DFT results

r²SCAN predicts that CaRhPt [Imma, no. 74] has an elastic constant C<sub>11</sub> of 234 GPa, an elastic constant C<sub>12</sub> of 83.3 GPa, an elastic constant C<sub>13</sub> of 115 GPa, an elastic constant C<sub>22</sub> of 256 GPa, an elastic constant C<sub>23</sub> of 104 GPa and an elastic constant C<sub>33</sub> of 212 GPa.
r2SCAN+rVV10 gives Cs<sub>3</sub>SbBr<sub>6</sub> [P4<sub>2</sub>/m, no. 84] an elastic constant C<sub>11</sub> of 28.8 GPa, an elastic constant C<sub>12</sub> of 12.5 GPa, an elastic constant C<sub>13</sub> of 9.8 GPa, an elastic constant C<sub>33</sub> of 25.8 GPa, an elastic constant C<sub>44</sub> of 8.1 GPa and an elastic constant C<sub>66</sub> of 7.8 GPa.
r2SCAN+rVV10 gives Ca6Sn2NS [Fm-3m] an elastic constant C<sub>11</sub> of 98.4 GPa, an elastic constant C<sub>12</sub> of 27.8 GPa and an elastic constant C<sub>44</sub> of 32.9 GPa.
r²SCAN gives zinc thioaluminate (ZnAl<sub>2</sub>S<sub>4</sub>) [I-4, no. 82] an elastic constant C<sub>16</sub> of 1.0 GPa.
r²SCAN gives K2AlF5 [P4/mmm] an elastic constant C<sub>11</sub> of 53.9 GPa, an elastic constant C<sub>12</sub> of 5.4 GPa, an elastic constant C<sub>13</sub> of 17.8 GPa, an elastic constant C<sub>33</sub> of 119 GPa, an elastic constant C<sub>44</sub> of 15.9 GPa and an elastic constant C<sub>66</sub> of 8.4 GPa.
r2SCAN+U gives Ni<sub>2</sub>CoV<sub>3</sub>(PO<sub>4</sub>)<sub>6</sub> [P1, no. 1] an elastic constant C<sub>45</sub> of -5.3 GPa, an elastic constant C<sub>46</sub> of 0.0 GPa and an elastic constant C<sub>56</sub> of 4.5 GPa.
r²SCAN gives Nb8Ni [I4/mmm] an elastic constant C<sub>11</sub> of 242 GPa, an elastic constant C<sub>12</sub> of 162 GPa, an elastic constant C<sub>13</sub> of 140 GPa, an elastic constant C<sub>33</sub> of 256 GPa, an elastic constant C<sub>44</sub> of 40.1 GPa and an elastic constant C<sub>66</sub> of 42.2 GPa.
r²SCAN gives Nb<sub>15</sub>MoO<sub>40</sub>F [C2, no. 5] an elastic constant C<sub>46</sub> of 3.7 GPa.
r2SCAN+rVV10 predicts that La5Zn2O2 [Ima2] has an elastic constant C<sub>44</sub> of 24.1 GPa, an elastic constant C<sub>55</sub> of 22.8 GPa and an elastic constant C<sub>66</sub> of 9.0 GPa.
r²SCAN gives Cu<sub>6</sub>GaGe [P-6m2, no. 187] an elastic constant C<sub>11</sub> of 209 GPa, an elastic constant C<sub>12</sub> of 117 GPa, an elastic constant C<sub>13</sub> of 105 GPa, an elastic constant C<sub>33</sub> of 246 GPa and an elastic constant C<sub>44</sub> of 52.6 GPa.
r²SCAN gives CrNiIr [P2<sub>1</sub>/m, no. 11] an elastic constant C<sub>46</sub> of -4.6 GPa.
r²SCAN predicts that VRh<sub>6</sub>Sb [P4/mmm, no. 123] has an elastic constant C<sub>11</sub> of 388 GPa, an elastic constant C<sub>12</sub> of 186 GPa, an elastic constant C<sub>13</sub> of 178 GPa, an elastic constant C<sub>33</sub> of 358 GPa, an elastic constant C<sub>44</sub> of 137 GPa and an elastic constant C<sub>66</sub> of 172 GPa.
r²SCAN predicts that Mo<sub>2</sub>CuAl<sub>5</sub> [P4/mmm, no. 123] has an elastic constant C<sub>11</sub> of 265 GPa, an elastic constant C<sub>12</sub> of 147 GPa, an elastic constant C<sub>13</sub> of 68.5 GPa, an elastic constant C<sub>33</sub> of 321 GPa, an elastic constant C<sub>44</sub> of 114 GPa and an elastic constant C<sub>66</sub> of 174 GPa.
r2SCAN+rVV10 predicts that CsHgBr3 [Pm-3m] has an elastic constant C<sub>11</sub> of 50.3 GPa, an elastic constant C<sub>12</sub> of 21.4 GPa and an elastic constant C<sub>44</sub> of 10.1 GPa.
r²SCAN gives half-Heusler TiCoAs an elastic constant C<sub>11</sub> of 306 GPa, an elastic constant C<sub>12</sub> of 113 GPa and an elastic constant C<sub>44</sub> of 103 GPa.
r²SCAN gives Y<sub>8</sub>Ni<sub>2</sub>S [C2/m, no. 12] an elastic constant C<sub>11</sub> of 88.0 GPa, an elastic constant C<sub>12</sub> of 24.8 GPa, an elastic constant C<sub>13</sub> of 33.0 GPa, an elastic constant C<sub>22</sub> of 109 GPa, an elastic constant C<sub>23</sub> of 41.6 GPa and an elastic constant C<sub>33</sub> of 73.2 GPa.